triclinic Ti₂ZrHfO₈ (space group P1) by HSEsol (remark: doubtful: it includes the strain energy of another functional's geometry) → mixing enthalpy with respect to Pc ZrTiO₄ and Pc HfTiO₄ 0.190 meV/atom